r2SCAN meta-GGA predicts that the (10-10) surface of La3Th2Ge3 (space group P63/mcm) has a surface formation energy of 0.93 J/m2.
r²SCAN+rVV10 gives the (001) face of Cs3Cu8Sb4 (cesium copper antimonide) (space group C2/m) a surface formation energy of 0.15 J/m2.
r2SCAN meta-GGA gives the (011) face of Sr2FeWO6 (strontium iron tungsten oxide) (space group P21/c) a surface formation energy of 1.04 J/m2.
r2SCAN meta-GGA predicts that the (101) face of CsAg5Se3 (cesium silver selenide) (space group P42/mnm) (remark: perhaps lowered by a distortion) has a surface formation energy of 0.40 J/m2.
r2SCAN meta-GGA gives the (011) face of Pt-Ga compound Pt5Ga3 (space group Pmma) a surface formation energy of 1.37 J/m2.
r2SCAN meta-GGA predicts that the (10-10) face of Hf3Zr9O4 (hafnium zirconium oxide) (space group R32) has a surface formation energy of 1.98 J/m2.
r2SCAN meta-GGA gives the (101) face of Mn10Zn2C5 (manganese zinc carbide) (space group C2/m) a surface formation energy of 1.69 J/m2.
r2SCAN meta-GGA gives the (101) surface of SrBiZnVO6 (space group Pnma) a surface formation energy of 0.69 J/m2.
r²SCAN+rVV10 gives the (0001) face of TlPt2Se3 (thallium platinum selenide) (space group P-3m1) a surface formation energy of 0.24 J/m2.
r2SCAN meta-GGA predicts that the (02-21) face of Ag2Nb2O7 (silver niobium oxide) (space group R3m) has a surface formation energy of 0.76 J/m2.
r²SCAN+rVV10 predicts that the (20-1) face of GdIn7Se20 (gadolinium indium selenide) (space group P1) has a surface formation energy of 0.16 J/m2.
r2SCAN meta-GGA gives the (331) surface of Ti6Fe7Al16 (space group Fm-3m) a surface formation energy of 1.96 J/m2.